{"formula": "OH-terminated amorphous HfO2 (6.7 OH nm⁻²)", "case": "reaction O-H* + Y(MeCp)3 → O-Y(MeCp)2* + MeCpH (Y(MeCp)3 = tris(methylcyclopentadienyl)yttrium) at a full inhibitor layer of aniline (bound by aniline + OH* → C6H6N* + H2O; 4.2 per nm²), less one molecule per cell,, 1.19 nm² of surface per supercell", "xc": "HSE06-D3(BJ)//r2SCAN+rVV10", "remark": "not checked against measurements; a surface atom is drawn up, over an unknown barrier; one patch of a glass that a learned potential made", "reaction energy to the adsorbed products, relative to the separated reactants [eV]": 1.20}